Computed values

clean Cu(111), reaction Hf(NMe2)4 → C8H23HfN4* + H* (by C-H scission; Hf(NMe2)4 = tetrakis(dimethylamido)hafnium) at a full inhibitor layer of butanoic acid (bound by nPrCOOH → C4H7O2* + ½ H2; 6.1 per nm²), 10 Pa gas pressure, 1.48 nm² cell by transition-state theory on optB88-vdW//r²SCAN+rVV10 (remark: not checked against measurements; a surface atom is drawn up, over an unknown barrier; from a constrained structure, not a true saddle; the final products' energy is unknown; with estimated vibrations) -> log10 of the net rate per site in s⁻¹ at 150 °C, ignoring competing reactions -39.9, log10 of the net rate per site in s⁻¹ at 250 °C, ignoring competing reactions -33.3, log10 of the net rate per site in s⁻¹ at 350 °C, ignoring competing reactions -28.8